rock-salt SrS (space group Fm-3m) was studied in PBE, where its cell length a equals 6.062 Å, its ρ equals 3.569 g/cm³, its average nearest-neighbour interatomic distance equals 3.031 Å and its mean interatomic distance between strontium and its 6 nearest neighbouring atoms equals 3.031 Å. In the lab, it shows a = 6.019 Å and a density of 3.643 g/cm³.